Within DFT-LDA, a vanadium substitutional on Ru in B2 ruthenium aluminide (1 out of 16) is found to have a density of states N(E) averaged over approximately EF ± 0.4 eV of 0.669 states/eV per atom.

A Hf substitutional on Ti (site 2 of 3) in tetragonal TiCu2Al [P4mm, no. 99] (1 out of 12) was studied in DFT-LDA, where its density of states N(E) averaged over approximately EF ± 0.4 eV equals 0.469 states/eV per atom.

A neutral vacancy on the Pd sublattice (site 1 of 4) in tetragonal Pd9CuIn2 [P4/mmm, no. 123] (24 atoms/cell) was studied in DFT (PBEsol), where its density of states N(E) averaged over approximately EF ± 0.4 eV equals 0.796 states/eV per atom.

VCoPtPd [I-4m2] was studied in DFT (PBEsol) (remark: doubtful), where its density of states N(E) averaged over approximately EF ± 0.4 eV equals 1.044 states/eV per atom, its spin polarisation in the vicinity of the Fermi level equals -37.28 % and its highest spin moment of any atom equals 1.061 Bohr magnetons.

Within DFT (PBEsol), a Cd substitutional on Au in rhombohedral Sc4Ir2Au [R-3m, no. 166] (1 out of 4) is found to have a density of states N(E) averaged over approximately EF ± 0.4 eV of 0.610 states/eV per atom.

Within r2SCAN+rVV10, a Pd substitutional on Y in orthorhombic yttrium nickelate perovskite (1 out of 8) (remark: doubtful: the cells may differ in a second way, such as a distortion that only some of them made, so their differences needn't come from the stated change) is found to have a density of states N(E) averaged over approximately EF ± 0.4 eV of 0.103 states/eV per atom, a spin polarisation in the vicinity of the Fermi level of 84.15 % and a highest spin moment of any atom of 1.378 Bohr magnetons.

Within MS-B86bl, a Hf substitutional on Ti in cubic TiW7 [Im-3m, no. 229] (1 out of 4) is found to have a density of states N(E) averaged over approximately EF ± 0.4 eV of 0.437 states/eV per atom.

Neutral interstitial Cl in monoclinic technetium trichloride [C2/m, no. 12] (32 atoms/cell) was studied in vdW-DF-cx, where its density of states N(E) averaged over approximately EF ± 0.4 eV equals 0.668 states/eV per atom.

cubic Ta2Ir6B [Fm-3m, no. 225] was studied in r2SCAN meta-GGA, where its density of states N(E) averaged over approximately EF ± 0.4 eV equals 0.496 states/eV per atom.

Hf5AlPb2 [I4/mcm] was studied in r2SCAN meta-GGA, where its density of states N(E) averaged over approximately EF ± 0.4 eV equals 0.750 states/eV per atom.

orthorhombic La4RuCu2Au [Pmm2, no. 25] was studied in HSE06 hybrid DFT, where its density of states N(E) averaged over approximately EF ± 0.4 eV equals 0.627 states/eV per atom and its mixing enthalpy with respect to Pmm2 La4RuCu3 and Pmm2 La4RuAu3 equals 1.204 meV per atom.

A neutral Ta antisite on the Mo site in tetragonal Ta2Mo [I4/mmm, no. 139] (27 atoms/cell) was studied in rev-vdW-DF2, where its density of states N(E) averaged over approximately EF ± 0.4 eV equals 0.967 states/eV per atom.

Within r2SCAN meta-GGA, Cr substituting for Pt (site 2 of 2) in FePt3 [P4/mmm] (1 in 24) (remark: doubtful: the run may have ended in a false, metastable or unconverged electronic or spin state) is found to have a density of states N(E) averaged over approximately EF ± 0.4 eV of 0.699 states/eV per atom, a spin polarisation in the vicinity of the Fermi level of 5.12 % and a total spin magnetic moment of the cell of 2.863 Bohr magnetons.

A neutral vacancy on the La sublattice in tetragonal MgLa2Sn9 [P4/mmm, no. 123] (24 atoms/cell) was studied in DFT (PBEsol), where its density of states N(E) averaged over approximately EF ± 0.4 eV equals 0.517 states/eV per atom.

CuCo2Sn2 [P2/c] was studied in r2SCAN meta-GGA, where its density of states N(E) averaged over approximately EF ± 0.4 eV equals 0.535 states/eV per atom, its spin polarisation in the vicinity of the Fermi level equals -15.68 % and its highest spin moment of any atom equals 0.974 Bohr magnetons.

A neutral vacancy on the Sb sublattice (site 2 of 3) in tetragonal Y2ZnSb4 [P-4m2, no. 115] (28 atoms/cell) was studied in HISS, where its density of states N(E) averaged over approximately EF ± 0.4 eV equals 0.262 states/eV per atom.

Within DFT (PBEsol), hexagonal TiPo [P6_3/mmc, no. 194] is found to have a density of states N(E) averaged over approximately EF ± 0.4 eV of 0.856 states/eV per atom.

Within HSE06 hybrid DFT, a Ti substitutional on vanadium in vanadium aluminum carbide MAX phase [P6_3/mmc, no. 194] (1 out of 16) is found to have a density of states N(E) averaged over approximately EF ± 0.4 eV of 0.385 states/eV per atom.

monoclinic V2CuNi [C2/m, no. 12] was studied in DFT (PBEsol), where its density of states N(E) averaged over approximately EF ± 0.4 eV equals 1.037 states/eV per atom.

Within r2SCAN meta-GGA, a N substitutional on O (4-fold site) in monoclinic Ca2ScMoO6 [C2/m, no. 12] (doped with 8.33% nitrogen) is found to have a density of states N(E) averaged over approximately EF ± 0.4 eV of 0.146 states/eV per atom, a spin polarisation in the vicinity of the Fermi level of 68.19 %, a total spin magnetic moment of the cell of 0.999 Bohr magnetons and a highest spin moment of any atom of 0.549 Bohr magnetons.

Within DFT (PBEsol), a neutral vacancy on the Ca sublattice in cubic CaIn5O8 [F-43m, no. 216] (56 atoms/cell) is found to have a density of states N(E) averaged over approximately EF ± 0.4 eV of 0.041 states/eV per atom.

Within r2SCAN+D3(BJ)-ATM, trigonal AlNbCN [P3m1, no. 156] is found to have a density of states N(E) averaged over approximately EF ± 0.4 eV of 0.458 states/eV per atom.

Within OFR2, a Ni substitutional on Zn in tetragonal Ti2RuZn [P4/mmm, no. 123] (1 out of 8) is found to have a density of states N(E) averaged over approximately EF ± 0.4 eV of 0.624 states/eV per atom.

Within DFT (PBEsol), BaSrAu6Ga4 [P6/mmm] (remark: doubtful) is found to have a density of states N(E) averaged over approximately EF ± 0.4 eV of 0.444 states/eV per atom.

Within HSE06 hybrid DFT, a neutral Hf vacancy in HfTa2Nb2C5 [R-3m] (40-atom cell) is found to have a density of states N(E) averaged over approximately EF ± 0.4 eV of 0.254 states/eV per atom.

A Zr substitutional on W in MnP-type tungsten phosphide [Pnma, no. 62] (1 out of 16) was studied in TM, where its density of states N(E) averaged over approximately EF ± 0.4 eV equals 0.456 states/eV per atom.

trigonal Mg4Pd2Ag3 [P-3m1, no. 164] was studied in SCAN+rVV10, where its density of states N(E) averaged over approximately EF ± 0.4 eV equals 0.334 states/eV per atom.

Within OFR2, YNi4Cu8 [C2/m] is found to have a density of states N(E) averaged over approximately EF ± 0.4 eV of 0.624 states/eV per atom.

monoclinic La6Bi3SbTe2 [C2/m, no. 12] was studied in r2SCAN meta-GGA, where its density of states N(E) averaged over approximately EF ± 0.4 eV equals 0.399 states/eV per atom.

Si substituting for Ga in LaYPd5Ga2 [P4/mmm] (1 in 8) was studied in DFT (PBEsol), where its density of states N(E) averaged over approximately EF ± 0.4 eV equals 0.493 states/eV per atom.

A Ge substitutional on S (site 1 of 2) in rhombohedral tantalum(IV) sulfide [R-3m, no. 166] (doped with 6.25% germanium) was studied in r2SCAN+rVV10+SOC, where its density of states N(E) averaged over approximately EF ± 0.4 eV equals 0.440 states/eV per atom.

An Y substitutional on La in cubic La3CSb [Pm-3m, no. 221] (1 out of 24) was studied in HSE06 hybrid DFT, where its density of states N(E) averaged over approximately EF ± 0.4 eV equals 0.568 states/eV per atom.